Simulation summary

We ran r²SCAN on MoTaNb2W4 (C2/m) and found that its density of states within about 0.2 eV of the Fermi level is 0.474 states/eV per atom. When triclinic C10H8N2S (P-1) (1.5 GPa) is calculated with HISS, the computed smallest direct gap is 4.517 eV and the hole mass (harmonic mean over directions) is 2.462 m_e.